Within SevenNet-0+D3(BJ) (machine-learned potential), orthorhombic ordered Sn0.5Ge0.5HfO4 (Cmm2) is found to have a bulk modulus B of 199 GPa. cubic ordered LiGa0.5Al0.5Ge (F-43m) was studied in PET-OMat-S (machine-learned potential), where its bulk modulus B equals 61 GPa.